ordered W0.25Mo0.75O2 [Immm, no. 71] by HSE06 -> theoretical band gap 0.00 eV
titanium niobium selenide (TiNb3Se8) [P-3m1, no. 164] by rMS-RPBEl -> theoretical band gap 0.00 eV
barium iron tin oxide (Ba3FeSn2O9) [P-3m1, no. 164], 2.5 GPa by sX-LDA -> theoretical band gap 0.00 eV
Cu2BiInSe4 [I-42m] by HSE06 -> theoretical band gap 1.30 eV
Cr1 O8 Si1 Y2 [I-4, no. 82] by HSE06 -> theoretical band gap 2.21 eV
Al5 As5 In1 Sb1 [Cm, no. 8], under uniaxial strain of +0.8% in the [010] direction by PBEsol+D3 -> theoretical band gap 1.09 eV
ScPt2Cd [P4/mmm], on the lattice of ScPt2Zn by HSE06 -> theoretical band gap 0.00 eV
As1 O6 P1 Y2 [R3m, no. 160], fixed Sc2AsPO6 cell by r2SCAN -> theoretical band gap 4.09 eV
Ge2 Hg1 Se4 Sn1 [Cmmm, no. 65] by LDA -> theoretical band gap 0.00 eV
As5 B1 Ga2 In2 [Imm2, no. 44], ordered Imm2 structure with 60% unlike-atom pairs by HSE06 -> theoretical band gap 0.66 eV
intermetallic CuPtNi2Al2 [Amm2, no. 38], under uniaxial strain of -1.6% in the [001] direction by LDA -> theoretical band gap 0.00 eV
silver germanide (Ag5Ge) [R32, no. 155] by HSE06 -> theoretical band gap 0.00 eV